Computed values

Task: estimate the r²SCAN molecular dynamics result for one impact of a neutral 25 eV He atom on pristine W(100) (incidence ⊥ surface, two top-layer W atoms 1.41 and 1.74 Å off the incident axis, slab T = 0 K, depth from the top host atom (+ below, − above)) (remark: one trajectory, not a mean).
Answer: projectile's kinetic energy 12.4 fs into the simulation 10.14 eV, projectile's kinetic energy 13.4 fs into the simulation 4.62 eV, projectile's kinetic energy 21.9 fs into the simulation 7.62 eV, projectile's kinetic energy 29.8 fs into the simulation 18.47 eV, projectile's kinetic energy 34.1 fs into the simulation 19.96 eV and projectile's kinetic energy 40.3 fs into the simulation 20.25 eV

Task: estimate the r²SCAN molecular dynamics result for one impact of a neutral 25 eV Ar atom on Si(100)-(2×1) surface with all dimers doubly occupied by Br (one per dimer atom) (incident along the normal, on a line that passes 0.53 Å from Si 2.5 Å below the top and 1.39 Å from Si 3.8 Å below the top, slab at 0 K, depths below the host's highest atom, negative above it) (remark: one trajectory, not a mean).
Answer: projectile's kinetic energy 37.9 fs into the simulation 22.61 eV, projectile's kinetic energy 44.1 fs into the simulation 22.91 eV, projectile's kinetic energy 64.2 fs into the simulation 6.80 eV, projectile's kinetic energy 86.2 fs into the simulation 2.09 eV, projectile's kinetic energy 239.2 fs into the simulation 1.18 eV and projectile's kinetic energy 356.8 fs into the simulation 3.64 eV